DFT results

We ran HSE06 ΔSCF on r²SCAN+rVV10 geometries on a surface O atom (bonded to H and Si, and to Hf of the adsorbate; level with the adsorbate-free surface's top heavy atom) beside the adsorbed product of the step Hf-O-H* + GaMe3 → Hf-O-GaMe2* + CH4 (earlier: HfCl4 binds at O-H and loses Cl as HCl, then H2O replaces the grafted group's Cl with OH, releasing HCl (three times)) on α-cristobalite SiO2(101) surface with 4.9 single silanol groups per nm² (areal coverage of 0.61 per square nanometer) (remark: its lab check passed, but had no case like this; the product may have lower forms) and found that its O 1s BE (vs. E_vac of the adsorbate-free surface, one-point calibration to experiment) is 539.68 eV and its O 1s binding energy shift relative to the substrate peak is 1.73 eV. We ran PBEsol ΔSCF on r²SCAN geometries on an O atom (bonded to 2 Si at 1.59 to 1.64 Å with an angle of 143°; 3.4 Å into the amorphous SiO2 from the electrode's outer plane) in a stack of MIM capacitor with TiN(001) electrodes, amorphous HfO2 and amorphous SiO2 dielectrics and 1.7 added O per nm² (remark: atoms' shifts narrowly missed their lab check; one small model of the interface; the oxide's binding energies are probably too high) and found that its oxygen 1s photoelectron binding energy Eb below the Fermi level, calibrated to one experimental reference line is 532.44 eV. We ran PBEsol ΔSCF on r²SCAN+rVV10 geometries on a surface O atom (bonded to 2 Ti, and to Si of the adsorbate; level with the adsorbate-free surface's top heavy atom) beside reacted SiMe3Cl (split into C3H9Si (on O) and Cl (on Ti)) on clean anatase TiO2(101) (areal coverage of 0.86 per square nanometer) (remark: its lab check passed, but had no case like this; other products may be lower) and found that its O 1s BE (vs. E_vac of the adsorbate-free surface, one-point calibration to experiment) is 536.73 eV and its O 1s binding energy shift relative to the substrate peak is 1.06 eV. We ran PBEsol ΔSCF on r²SCAN+rVV10 geometries on an O atom (in C3H9HfO3; bonded to C and Hf; one of 3 alike) of the adsorbed product of the step Si-H* + Hf(OMe)4 → Si-Hf(OMe)3* + MeOH on H/Si(100)-(2×1) (1 ML, one H per dimer atom) (areal coverage of 0.85 per square nanometer) (remark: its lab check passed, but had no case like this; the product may have lower forms) and found that its O 1s BE (vs. E_vac of the adsorbate-free surface, one-point calibration to experiment) is 536.79 eV. We ran r²SCAN ΔSCF on r²SCAN+rVV10 geometries on an O atom (in C5CrO5; bonded to C; one of 3 alike) of reacted Cr(CO)6 (split into C5CrO5 (on Ru) and CO (on Ru)) on Ru(0001), with a quarter layer of O in hcp hollows (2×2) (coverage 0.99 per nm²) (remark: its lab check passed, but had no case like this; other products may be lower) and found that its binding energy of the O 1s photoemission line (zero at the Fermi level, calibrated using one measured line) is 532.34 eV. When a surface O atom (bonded to 3 Mo, and to Si of the adsorbate; 0.3 Å above the adsorbate-free surface's top heavy atom) beside reacted SiH3(NMe2) (split into C2H8NSi (on Mo and O) and H (on Mo)) on half-monolayer (2×1) phase of O in triply coordinated sites on Mo(110) (areal coverage of 0.89 per square nanometer) is calculated with RPBE ΔSCF on r²SCAN+rVV10 geometries (remark: its lab check passed, but had no case like this; other products may be lower), the binding energy of the O 1s photoemission line (zero at the Fermi level, calibrated using one measured line) is 531.74 eV. We ran r²SCAN ΔSCF on r²SCAN+rVV10 geometries on an O atom (bonded to H and C; accepting an H bond from O, donating an H bond to O) of intact adsorbed tBuCOOH on Al2O3 (amorphous, 7.2 surface OH per nm²) (areal coverage of 0.90 per square nanometer) (remark: one small patch, and a learned potential made the glass; the surface is metastable, as it has a lower form) and found that its O 1s BE (vs. E_vac of the adsorbate-free surface, one-point calibration to experiment) is 539.14 eV, its O 1s binding energy shift relative to the substrate peak is 3.11 eV, its ΔBE_initial(O 1s) vs. substrate peak is 2.63 eV and its screening component of the substrate-referenced oxygen 1s binding-energy shift is 0.48 eV. We ran r²SCAN ΔSCF on HSE06 geometries on the mean line of the regular O atoms inside the amorphous Al2O3 in a stack of Al2O3 on GaN(0001) (remark: one small model of the interface; the glass has partly ordered) and found that its O 1s core-level energy below the GaN valence band maximum, with one-point calibration to experiment is 530.07 eV. When an O atom (bonded to 1 Ti at 2.23 Å and 4 Hf at 2.27 to 2.52 Å; 2.2 Å into the amorphous HfO2 from the electrode's outer plane) in a stack of amorphous HfO2 between TiN(001) electrodes is calculated with PBEsol ΔSCF on r²SCAN geometries (remark: atoms' shifts narrowly missed their lab check; one small model of the interface; the stack has a lower, rebuilt form; the oxide's binding energies are probably too high), the oxygen 1s photoelectron binding energy Eb below the Fermi level, calibrated to one experimental reference line is 531.28 eV. We ran PBEsol ΔSCF on r²SCAN+rVV10 geometries on a surface O atom (bonded to H and Zn, and to In of the adsorbate; donating an H bond to O; 0.6 Å above the adsorbate-free surface's top heavy atom) beside the adsorbed product of the step O-InMe2* + H2O → O-InMe(OH)* + CH4 (earlier: InMe3 binds at O-H and loses Me as CH4) on hydroxyl-covered wurtzite-type ZnO(0001) bearing 5.6 bridge-bonded OH groups per square nanometer (areal coverage of 0.92 per square nanometer) (remark: its lab check passed, but had no case like this; the slab has an unscreened polarization field; the slab's own field lowers the top's lines by roughly 0.2 eV against the substrate's; the product may have lower forms) and found that its O 1s BE (vs. E_vac of the adsorbate-free surface, one-point calibration to experiment) is 534.55 eV and its O 1s binding energy shift relative to the substrate peak is 1.02 eV. We ran PBEsol ΔSCF on r²SCAN+rVV10 geometries on a surface O atom (bonded to Hf, and to Hf of the adsorbate; level with the adsorbate-free surface's top heavy atom) beside the adsorbed product of the step O-H* + (O)2Hf(NEtMe)2* → (O)3Hf(NEtMe)* + HNEtMe (earlier: Hf(NEtMe)4 binds at O-H and loses NEtMe as HNEtMe, then the grafted group loses NEtMe as HNEtMe to another O-H) on hydroxylated (-111) face of monoclinic-phase HfO2 bearing 2.3 terminal and 2.3 bridging OH groups per square nanometer (areal coverage of 0.76 per square nanometer) (remark: its lab check passed, but had no case like this; the product may have lower forms) and found that its O 1s BE (vs. E_vac of the adsorbate-free surface, one-point calibration to experiment) is 534.94 eV and its O 1s binding energy shift relative to the substrate peak is -0.40 eV. When a surface O atom (bonded to 3 Ti, and to Si of the adsorbate; 0.1 Å above the adsorbate-free surface's top heavy atom) beside the adsorbed product of the step O-H* + SiMe3(NMe2) → O-SiMe3* + HNMe2 on TiN(111) with a complete O monolayer at the would-be N positions and 1/3 ML of H bound to O (areal coverage of 1.08 per square nanometer) is calculated with r²SCAN ΔSCF on r²SCAN+rVV10 geometries (remark: its lab check passed, but had no case like this; an idealized termination; the product may have lower forms), the binding energy of the O 1s photoemission line (zero at the Fermi level, calibrated using one measured line) is 531.62 eV. We ran HSE06 ΔSCF on r²SCAN+rVV10 geometries on a surface O atom (bonded to O and 2 Ga; 2.4 Å below the adsorbate-free surface's top heavy atom; one of 2 alike) beside reacted XeF2 (split into Xe (on Zn) and 2 × F (on Ga)) on pristine surface of amorphous InGaZnO4 (areal coverage of 0.86 per square nanometer) (remark: its lab check passed, but had no case like this; one small patch, and a learned potential made the glass; other products may be lower; less sure, as electrons probably drifted into a level that the hole pulls down) and found that its O 1s BE (vs. E_vac of the adsorbate-free surface, one-point calibration to experiment) is 538.50 eV and its O 1s binding energy shift relative to the substrate peak is 2.45 eV. When a surface O atom (bonded to H and 3 Zr; donating an H bond to O; 1.3 Å below the adsorbate-free surface's top heavy atom) beside reacted tBuCOOH (split into C5H9O2 (on Zr) and H (on O)) on hydroxylated monoclinic ZrO2(-111) surface (4.5 bridging OH/nm²) (areal coverage of 0.75 per square nanometer) is calculated with PBEsol ΔSCF on r²SCAN+rVV10 geometries (remark: its lab check passed, but had no case like this; other products may be lower), the O 1s BE (vs. E_vac of the adsorbate-free surface, one-point calibration to experiment) is 536.20 eV and the O 1s binding energy shift relative to the substrate peak is 1.37 eV. We ran r²SCAN ΔSCF on an O atom (bonded to 2 Si at 1.64 to 1.65 Å with an angle of 129°; 3.2 Å into the amorphous SiO2 from the electrode's outer plane) in a stack of amorphous SiO2 between Ru(0001) electrodes with 1.1 more O per nm² (remark: atoms' shifts narrowly missed their lab check; one small model of the interface; the oxide's binding energies are probably too high) and found that its oxygen 1s photoelectron binding energy Eb below the Fermi level, calibrated to one experimental reference line is 531.64 eV. We ran PBEsol ΔSCF on r²SCAN+rVV10 geometries on a surface O atom (bonded to Ir, and to Si of the adsorbate; 0.8 Å above the adsorbate-free surface's top heavy atom) beside reacted SiCl4 (split into Cl3Si (on Ir and O) and Cl (on Ir)) on Ir(111), with a quarter layer of O in fcc hollows (2×2) (coverage 0.98 per nm²) (remark: its lab check passed, but had no case like this; other products may be lower) and found that its binding energy of the O 1s photoemission line (zero at the Fermi level, calibrated using one measured line) is 530.06 eV.